Simulation summary

| crystal | space group | method | remark | result |
|---|---|---|---|---|
| zinc-blende BeSe | F-43m | DFT (r2SCAN) | - | E_form -0.94 eV per atom |
| Mo₃N₄ | P-31m | DFT (r2SCAN) | the magnetic order is undecided | largest atomic magnetic moment 0.52 μB; magnetisation μ0M 0.04 T; magnitude of the spin polarization at the Fermi level 59 %; magnetic energy difference ΔE = E_other − EFM (lowest-energy other order) 0.9 meV per magnetic atom |